At the DD-r2SCAN level, the point defect Co_Ti in anatase TiO2 [No. 141] (overall spin moment 4 μB when the defect charge is -1, 3 μB when it is -2) (remark: the host also self-traps holes; such values missed their lab check) shows a PL FWHM (0 K, hole capture, initial charge -2) of 0.56 eV.

According to HSE06, Ni on Al's site in α-Al2O3 [R-3c] (net spin 1 μB at charge 0 and 2 μB at charge -1) (remark: such values missed their lab check) has an emission FWHM at 0 K for electron capture in charge state 0 of 0.79 eV.